DFT results

Compound	Theory	Energy at the step's foot relative to the terrace [eV]
stepped Al(100) surface with a single Bi adatom at a close-packed step	PBEsol	-0.071
lone Sb adatom at a square-microfaceted A step on Os(0001)	RPBE	-1.064